F at the Σ13 (510)[001] symmetric tilt grain boundary in bcc W, interstitial, 1.3 solute atoms per nm²
functional: r2SCAN
smallest distance between an fluorine atom and any tungsten atom: 2.11 angstrom
F solute Bader net charge: -0.83 e
solute-induced expansion normal to the boundary (relative to the clean boundary): 0.16 angstrom